Experimentally, unstrained InN (wurtzite, P63mc) has a band gap of 0.69 eV (0 K). r2SCAN meta-GGA gives InN (indium(III) nitride) (+3% shear deformation between [1-100] and [0001]) (remark: doubtful: so small a gap may close between the k-points) a calculated electronic band gap of 0.0 eV.
HSE06+D3(BJ) gives In3GaTe2Se2 (R3m) a calculated electronic band gap of 0.5 eV.
LC-ωPBE predicts that rhombohedral NaBiSe2 (R-3m) has a calculated electronic band gap of 5.9 eV.
DD-PBE0 gives tetragonal In2Al2PSb3 (P-4m2) a calculated electronic band gap of 0.8 eV.
B3LYP predicts that orthorhombic SnPb3STe3 (Pmm2) (remark: doubtful) has a calculated electronic band gap of 1.2 eV.
DD-r²SCANH gives cubic Ba2LuPO6 (Fm-3m) (using the Ba2LuSbO6 cell parameters) a calculated electronic band gap of 5.3 eV.
B1WC predicts that gamma-Ge3N4 (Fd-3m) has a calculated electronic band gap of 3.4 eV.
HSE06 hybrid DFT gives monoclinic Y2ScCu3O6 (C2/m) a calculated electronic band gap of 3.8 eV.
DFT (PBEsol) gives tetragonal TiZn2Sb (P4/mmm) a calculated electronic band gap of 0.0 eV.
HSE06 hybrid DFT gives CaGeF6 (Fm-3m) (on the lattice of CaTiF6) a calculated electronic band gap of 8.5 eV.
GAM gives MgLa2Y (P4mm) a calculated electronic band gap of 0.0 eV.
HSE06 hybrid DFT predicts that InTaF6 (R-3) has a calculated electronic band gap of 5.0 eV.